Computed values

an O vacancy near the interface of nitrided SiO2 on 4H-SiC(11-20) (a-SiO<sub>2</sub> side, 2.6 Å from interface 1, site with 2 Si nearest neighbors) was studied in HISS (remark: one site in one model; one charge is only metastable; a charge may be bound only by the small cell; the same calculation in HSE06 missed its lab check), where its +1/0 CTL referenced to the 4H-SiC VBM equals -1.14 eV.